Simulation summary

Crystal & Space group & System & lab value & Method & Remark & Result \\
\hline
BaSrTi2O6 & Pm & +2.4% biaxial strain in the (001) plane & - & PBEsol & doubtful & direction-averaged hole mass m$_{h}$ (harmonic mean) 1.254 m₀ \\
tetragonal YTaO$_{4}$ & P$\bar{4}$m2 & - & - & rev-vdW-DF2 & - & direction-averaged hole mass m$_{h}$ (harmonic mean) 1.359 m₀ \\
triclinic GeSiS$_{2}$Se$_{2}$ & P1 & ordered P1 structure with 58% unlike-atom pairs & - & optB88-vdW & doubtful & direction-averaged hole mass m$_{h}$ (harmonic mean) 1.289 m₀ \\
tetragonal Sr$_{2}$HfPbO$_{6}$ & P4/mmm & - & - & PBEsol & doubtful & direction-averaged hole mass m$_{h}$ (harmonic mean) 0.565 m₀ \\
chalcopyrite CdSiAs2 & I-42d & - & melting point 850 °C, or 1123 K (chalcopyrite) & r²SCAN & - & direction-averaged hole mass m$_{h}$ (harmonic mean) 0.158 m₀; melting temperature T$_{m}$ 1178 K \\
Mg2Zn3S4Se & R3m & +1.5% biaxial strain in the (0001) plane & - & PBE & - & direction-averaged hole mass m$_{h}$ (harmonic mean) 0.419 m₀ \\
trigonal InGa$_{3}$Al$_{2}$N$_{6}$ & P3m1 & +2.25% biaxial (0001) strain at constant perpendicular cell length & - & PBE & - & direction-averaged hole mass m$_{h}$ (harmonic mean) 0.680 m₀; E$_{strained}$ − E$_{unstrained}$ 14.38 meV atom⁻¹; mean in-plane normal stress in the tension-positive convention 8.244 GPa \\
rhombohedral PbSnAs$_{2}$ & R3m & - & - & r²SCAN & - & direction-averaged hole mass m$_{h}$ (harmonic mean) 0.389 m₀ \\